Calculated properties

Q: What does DFT-HSE06 give for the Ge-Ge pair (Ge_La–Ge_La) in hexagonal La2O3 (most favourable atomic arrangement for each defect charge) (remark: not checked against measurements)?
A: The lowest principal value of the elastic dipole (positive if it expands the crystal) (charge -2, Fermi level at the valence band top) is 2.9 eV, the middle principal value of the elastic dipole (positive if it expands the crystal) (charge -2, Fermi level at the valence band top) is 9.6 eV and the highest principal value of the elastic dipole (positive if it expands the crystal) (charge -2, Fermi level at the valence band top) is 15.9 eV.